Calculated properties

With PBE+U, we obtain for K₃PdMnO₄ (space group Cmcm) a magnetic moment of 0.00 μB per atom.
With DFT (LDA), we obtain for KTi2CP (space group P4mm) a lowest optical phonon at the zone centre (negative if imaginary) of 90.01 cm⁻¹.